DFT results

When SrMnFeP2 (#119) is calculated with DFT (r2SCAN), the N(E_F) is 0.29 per eV per atom.